Calculated properties

rhombohedral HfZr3O (space group No. 148) was studied in r²SCAN, where its atomic volume equals 18.9 Å^3/atom.

the (120) orthorhombic perovskite CaVO3 surface was studied in r²SCAN, where its E_surf equals 0.94 J m-2.

Within r²SCAN, monoclinic NiPd3Si4 (space group No. 11) is found to have a ΔE_f of -0.48 eV/atom.

Within HSE06, cubic AcAs (space group No. 225) is found to have a calculated minimum vertical gap between the valence and conduction bands of 0.70 eV.